DFT results

At the r2SCAN meta-GGA level, a neutral Au vacancy defect (v_{Au}) (site 1 of 4) in Pd2Au8Al (No. 2) (33-atom cell, from the pure elements) shows an E_f of 0.70 eV.